Simulation summary

When a single W adatom on Cu(111) with Pt in a quarter of its top layer is calculated with r2SCAN+rVV10 (remark: this method missed its lab check on metal adatoms; the adatom is metastable, as it's lower once it enters or rearranges the surface; the added element's arrangement is assumed), the adsorption energy referenced to the isolated gas-phase atom (negative if bound) is -3.464 eV.